A (11-20) slab of Cd4ZnTe5 in R3m (t_film = 6.8 Å) was studied in DFT-PBEsol, where its surface formation energy equals 0.28 J/m2.
Within DFT-PBEsol, a (100) slab of In2Ga3As5 in C2 (t_film = 13.9 Å) is found to have a surface formation energy of 0.83 J/m2.
A (100) slab of CoNiSi2 in P21 (t_film = 13.2 Å) was studied in DFT-r2SCAN, where its surface formation energy equals 1.93 J/m2.
Within PET-OMAD-S (machine-learned potential), a (100) slab of Al3PAs2 in I-4m2 (t_film = 6.0 Å) is found to have a surface formation energy of 0.89 J/m2.
A (110) slab of Ru2FePb in Fm-3m (t_film = 4.4 Å) was studied in DFT-PBE (remark: doubtful: it includes the strain energy of another functional's geometry), where its surface formation energy equals 1.01 J/m2.
A (100) slab of YSc2InN4 in I-4m2 (t_film = 9.2 Å) was studied in PET-OMAD-S (machine-learned potential), where its surface formation energy equals 1.02 J/m2.
The (311) surface of Rh in Fm-3m (9.1 Å film) was studied in r2SCAN+rVV10 (remark: doubtful: it includes the strain energy of another functional's geometry), where its surface formation energy equals 3.02 J/m2.
A (001) slab of MoAlB MAB phase (t_film = 7.7 Å) was studied in DFT (LDA) (remark: doubtful: it includes the strain energy of another functional's geometry), where its surface formation energy equals 3.18 J/m2.
Within DFT-PBE, a (110) slab of Ni2MnFe in P4/mmm (t_film = 5.6 Å) (remark: doubtful) is found to have a surface formation energy of 1.99 J/m2.
Within PET-OMAD-S (machine-learned potential), a (11-20) slab of CuGaSSe in P3m1 (t_film = 5.9 Å) is found to have a surface formation energy of 0.25 J/m2.
Within PBE+D4, a (100) slab of Ga2AlSb3 in I-4m2 (t_film = 4.4 Å) (remark: doubtful: it includes the strain energy of another functional's geometry) is found to have a surface formation energy of 0.61 J/m2.
Within DFT (LDA), a (010) slab of HfTiSe4 in P21/m (t_film = 7.7 Å) (remark: doubtful: it includes the strain energy of another functional's geometry) is found to have a surface formation energy of 0.72 J/m2.
A (010) slab of Pb6S5Se in C2/m (t_film = 18.9 Å) was studied in PET-OMat-S (machine-learned potential), where its surface formation energy equals 0.38 J/m2.
Within DFT-r2SCAN, the (100) surface of marcasite-type RuAs2 in Pnnm (5.5 Å film) (remark: doubtful: it includes the strain energy of another functional's geometry) is found to have a surface formation energy of 2.14 J/m2.
A (001) slab of rock-salt hafnium(III) nitride (t_film = 9.1 Å) was studied in DFT-PBE, where its surface formation energy equals 1.53 J/m2.
A (001) slab of monoclinic hafnium(IV) oxide in P21/c (t_film = 10.3 Å) was studied in DFT-PBE, where its surface formation energy equals 1.55 J/m2.
Within DFT-PBE, a (001) slab of rutile-type magnesium dihydride (t_film = 15.0 Å) is found to have a surface formation energy of 0.69 J/m2.
A (010) slab of AlGaPAs in Pmc21 (t_film = 6.8 Å) was studied in PBEsol+D3 (remark: doubtful: it includes the strain energy of another functional's geometry), where its surface formation energy equals 0.77 J/m2.
A (101) slab of strontium iron arsenide (SrFe2As2) in I4/mmm (t_film = 3.7 Å) was studied in PW91 (remark: doubtful: it includes the strain energy of another functional's geometry), where its surface formation energy equals 1.09 J/m2.
Within optB88-vdW, a (010) slab of MgZnO2 in Pmc21 (t_film = 11.2 Å) (remark: doubtful: it includes the strain energy of another functional's geometry) is found to have a surface formation energy of 1.65 J/m2.
Within DFT-r2SCAN, a (10-10) slab of alpha-ditantalum carbide in P-3m1 (t_film = 5.4 Å) is found to have a surface formation energy of 3.74 J/m2.
Within DFT-PBEsol, the (100) surface of BaAl4 in I4/mmm (9.0 Å film) is found to have a surface formation energy of 0.90 J/m2.
A (110) slab of NbNO in I41md (t_film = 7.0 Å) was studied in DFT-PBEsol (remark: doubtful: it includes the strain energy of another functional's geometry), where its surface formation energy equals 1.48 J/m2.
Within WC, a (11-20) slab of Ba2ScTaS6 in R-3 (t_film = 10.6 Å) (remark: doubtful: it includes the strain energy of another functional's geometry) is found to have a surface formation energy of 0.57 J/m2.
Within PBE+D4, a (001) slab of NaCl-type strontium monoxide (t_film = 7.7 Å) (remark: doubtful: it includes the strain energy of another functional's geometry) is found to have a surface formation energy of 0.66 J/m2.
The (110) surface of TiWRuCu in P4mm (4.4 Å film) was studied in DFT-r2SCAN (remark: doubtful: it includes the strain energy of another functional's geometry), where its surface formation energy equals 2.03 J/m2.
Within TPSS, a (100) slab of CdHgTe2 in Pmn21 (t_film = 9.2 Å) (remark: doubtful: it includes the strain energy of another functional's geometry) is found to have a surface formation energy of 0.09 J/m2.
Within DFT-PBE, a (001) slab of anatase-type tin(IV) oxide (t_film = 5.2 Å) is found to have a surface formation energy of 1.37 J/m2.
Within MACE-MPA-0 (machine-learned potential), the (100) surface of LaAuAl3 in I4mm (8.8 Å film) is found to have a surface formation energy of 1.10 J/m2.
A (0001) slab of Nb3Te4 in P63/m (t_film = 9.1 Å) was studied in DFT-PBE, where its surface formation energy equals 0.81 J/m2.
Within DFT-r2SCAN, the (110) surface of ZnPb in Pm-3m (7.8 Å film) (remark: doubtful: it includes the strain energy of another functional's geometry) is found to have a surface formation energy of 0.36 J/m2.
The (110) surface of LiRh2As in Fm-3m (10.3 Å film) was studied in DFT-r2SCAN, where its surface formation energy equals 1.02 J/m2.